1. AuBiTe₂ (R3̄m, #166), in the InBiTe₂ lattice: PET-MAD-S 1.6 (machine-learned potential) lowest optical phonon frequency at Γ (imaginary shown as negative) -46.10 cm⁻¹
2. Mo₆Sn₂O (Fm3̄m, #225): GGA-PBEsol lowest optical phonon frequency at Γ (imaginary shown as negative) 89.75 cm⁻¹, electron-phonon coupling constant λ 1.302, mean free path l_e of conduction electrons at 300 K 1.666 nm
3. CaMgGa₃ (I4̄m2, #119), in the CaZnGa₃ lattice: PET-MAD-S 1.6 (machine-learned potential) lowest optical phonon frequency at Γ (imaginary shown as negative) 78.77 cm⁻¹
4. Bi₃SbSe₂Te₄ (R3m, #160), uniaxial strain ε = -1.5% along [11̄00]: PET-OMat-S+D3(BJ) (machine-learned potential) lowest optical phonon frequency at Γ (imaginary shown as negative) 19.14 cm⁻¹
5. ordered Cd₀.₅Hg₀.₅Se (R3m, #160): LDA lowest optical phonon frequency at Γ (imaginary shown as negative) 24.23 cm⁻¹
6. BeSe (P4₂/mnm, #136): GGA-PBEsol lowest optical phonon frequency at Γ (imaginary shown as negative) 37.83 cm⁻¹, Tr(κ_L)/3 at 300 K 39.76 W m-1 K-1, κ_ph(300 K) perpendicular to the c axis 31.90 W m-1 K-1, c-axis component of the lattice thermal conductivity tensor at 300 K 55.47 W m-1 K-1, lattice thermal conductivity (κ_xx + κ_yy + κ_zz)/3 at 300 K with one isotope per element 52.56 W m-1 K-1
7. Cu₅Pd (R32, #155): EAM (force field) lowest optical phonon frequency at Γ (imaginary shown as negative) 73.54 cm⁻¹
8. Zr3S2Se3Te (P3m1): rVV10 lowest optical phonon frequency at Γ (imaginary shown as negative) 20.95 cm⁻¹
9. InGa₂BAs₃P (Cm, #8): r²SCAN lowest optical phonon frequency at Γ (imaginary shown as negative) 53.75 cm⁻¹
10. BaGa₂Sn₃ (P6/mmm, #191): SevenNet-0 (machine-learned potential) lowest optical phonon frequency at Γ (imaginary shown as negative) -29.10 cm⁻¹
11. CaAgP (P6₃/mmc, #194): MACE-MPA-0 (machine-learned potential) lowest optical phonon frequency at Γ (imaginary shown as negative) 49.05 cm⁻¹
12. PtPdSe₄ (C2/m, #12): rVV10 lowest optical phonon frequency at Γ (imaginary shown as negative) 82.58 cm⁻¹
13. ordered Ge₀.₅Si₁.₅C₃ (Cm, #8), under an applied pressure of 10 GPa: PET-OMAD-S (machine-learned potential) lowest optical phonon frequency at Γ (imaginary shown as negative) 145.8 cm⁻¹
14. C15 NbCr2 (Fd-3m), +1.5% biaxial strain in the (001) plane: AM05 lowest optical phonon frequency at Γ (imaginary shown as negative) 187.3 cm⁻¹
15. alpha-CF4 (C2/c): BEEF-vdW lowest optical phonon frequency at Γ (imaginary shown as negative) 43.11 cm⁻¹
16. BaAuO2 (P63/mmc), +1.12% shear strain between [0001] and [11-20]: GGA-PBEsol lowest optical phonon frequency at Γ (imaginary shown as negative) 27.18 cm⁻¹
17. LiHfIrGe (F-43m): LDA lowest optical phonon frequency at Γ (imaginary shown as negative) 169.7 cm⁻¹, average electronic part of the relative permittivity 16.55, isotropically averaged refractive index n(λ → ∞) 4.068, birefringence Δn (n_e − n_o) 0.000
18. Au₃Sn (Pmmn, #59): PET-OMAD-S (machine-learned potential) lowest optical phonon frequency at Γ (imaginary shown as negative) 44.20 cm⁻¹
19. cubic perovskite BaMoO3 (Pm-3m), -1% uniaxial strain along [001]: HSE12s lowest optical phonon frequency at Γ (imaginary shown as negative) 147.9 cm⁻¹
20. GaAl3P3Sb (Cm): GFN1-xTB (tight binding) lowest optical phonon frequency at Γ (imaginary shown as negative) 34.72 cm⁻¹
21. Li₃Ti₃Ir₃SnSi₂ (Imm2, #44), +0.75% equibiaxial strain in (100): r²SCAN lowest optical phonon frequency at Γ (imaginary shown as negative) 99.17 cm⁻¹
22. ordered PdSe₀.₇₅S₁.₂₅ (P3m1, #156): rVV10 lowest optical phonon frequency at Γ (imaginary shown as negative) 106.1 cm⁻¹
23. ordered Sc₀.₅Al₀.₅N (P4/mmm, #123), +3.6% equibiaxial strain in (001): GGA-PBEsol lowest optical phonon frequency at Γ (imaginary shown as negative) -154.1 cm⁻¹
24. Ni₃Sn₄ (C2/m, #12): GGA-PBEsol lowest optical phonon frequency at Γ (imaginary shown as negative) 96.04 cm⁻¹